Calculated properties

Calculations on an O atom (bonded to 1 In, 1 Ga and 1 Zn; 3.96 Å from the defect) at interstitial H (charge +1; as a hydroxyl; nearest metals Zn at 2.3 Å, Zn at 2.6 Å, Zn at 2.6 Å, Zn at 2.7 Å and Ga at 2.8 Å) in non-crystalline InGaZnO4 with HSE06 on r2SCAN geometries (remark: such values missed their lab check; a learned potential made the glass) yield a C_Q(¹⁷O) of 5.01 MHz.